First-principles data

| compound | case | functional | remark | ΔE$_{removal}$ at the most favorable site found, with any ligands drawn from the surface [eV] |
|---|---|---|---|---|
| originally adsorbate-free Si(111) in the (2×2) adatom/rest-atom reconstruction, with 11.7 H nm⁻² added by adsorption | removal of one surface atom as SiH2(g), surface area of 1.53 nm² per cell | r²SCAN+rVV10 | not checked against measurements; a rebuilt layer, which a real surface needn't reach; an upper bound | 3.02 |
| a-HfO$_{2}$ (6.7 OH/nm²) with 6.7 HF/nm² adsorbed | removal of one surface atom as H2O(g), surface area of 1.20 nm² per cell | r²SCAN+rVV10 | not checked against measurements; a rebuilt layer, which a real surface needn't reach; an upper bound; one patch of a glass that a learned potential made | 0.89 |
| initially clean Al(100) after adsorption of 3.1 H atoms per nm² | removal of one surface atom as Al(g), surface area of 1.27 nm² per cell | r²SCAN+rVV10 | not checked against measurements; an upper bound | 4.44 |
| initially clean Cu(110) after adsorption of 8.4 Cl atoms per nm² | removal of one surface atom as CuCl2(g), surface area of 0.72 nm² per cell | r²SCAN+rVV10 | not checked against measurements; an upper bound | 3.77 |